Simulation summary

Crystal; Space group; System; measured; Method; Remark; Work function φ [eV]
(303̄1)-oriented cobalt surface; P6₃/mmc; miscut from (101̄0), no reconstruction, short first interlayer spacing on the terrace, second-lowest-energy step-edge termination (PBEsol), minimum coordination number 6 at Co; Co (phase not stated): work function 5 eV (clean surface in vacuum); RPBE on rescaled PBEsol geometries; not checked against measurements; 4.17
TiN; Fm-3m; (113) surface, unreconstructed, vicinal to Ti-ended (111), lowest-energy edge termination in PBEsol at midway chemical potentials, whose least coordinated atom is N with 3 neighbours, with 1.3 more N atoms per period than the crystal and its terraces would have; TiN (Fm-3m): work function 4.7 eV; LDA on rescaled PBEsol geometries; not checked against measurements; 4.80
Al(111) with Ir in a quarter of its top layer; -; -; -; GGA-PBEsol; the added element's arrangement is assumed; 4.18